First-principles data

1. Mg3Rh2Au (Cmmm, No. 65): r2SCAN meta-GGA bulk elastic modulus 118 GPa